{"compound": "Mn2IrPd2Cu", "space_group": "P-4m2", "method": "r2SCAN meta-GGA", "remark": "the magnetic order is undecided", "largest site-resolved magnetic moment [μ_B]": 3.83, "J_s [T]": 0.00, "Fermi-level spin polarization magnitude [%]": 0.00, "lowest energy among non-FM spin configurations, referenced to FM [meV per magnetic atom]": -219.3}
{"compound": "MgIn2GeN4", "space_group": "I-42m", "method": "r2SCAN meta-GGA", "calculated energy gap [eV]": 1.24}
{"compound": "orthorhombic LiB2C5N", "space_group": "Amm2", "method": "diffusion Monte Carlo on cohesion (with LDA's fixed nodes)", "cohesive energy E_coh from diffusion quantum Monte Carlo [eV atom⁻¹]": 6.64}
{"compound": "tetragonal LaMgSi2", "space_group": "I4_1/amd", "method": "r2SCAN meta-GGA", "magnetization M [μ_B/atom]": 0.00}
{"compound": "Ca7B2", "space_group": "P-3m1", "method": "r2SCAN meta-GGA", "cell volume per atom [Å^3/atom]": 30.1}
{"compound": "VOSe", "space_group": "P2/m", "method": "r²SCAN+rVV10", "formation energy per atom [eV atom⁻¹]": -1.71}
{"compound": "monoclinic PtMoO5", "space_group": "P2_1/c", "method": "r²SCAN+rVV10", "cell volume per atom [Å^3/atom]": 11.0}
{"compound": "Mn4Cu", "space_group": "I4/mmm", "method": "r2SCAN meta-GGA", "elastic shear modulus [GPa]": 49, "Young's modulus of elasticity [GPa]": 126}
{"compound": "MnWN2", "space_group": "P63/mmc", "method": "HSE06 hybrid DFT", "calculated energy gap [eV]": 1.21}
{"compound": "(10-11)-oriented trigonal NiSi5 surface", "space_group": "P-3m1", "system": "spin-unpolarized", "method": "r2SCAN meta-GGA", "specific surface energy [J m-2]": 1.53}
{"compound": "tetragonal NbMo7Si16", "space_group": "P4/mmm", "method": "r2SCAN meta-GGA", "calculated density [g/cm3]": 6.22, "cohesive energy per atom [eV atom⁻¹]": 5.48, "electronic density of states at the Fermi level N(E_F) [per eV per atom]": 0.159}
{"compound": "Sc4C3", "space_group": "I-43d", "system": "(332) surface", "method": "r2SCAN meta-GGA", "remark": "may be polar", "specific surface energy [J m-2]": 2.10}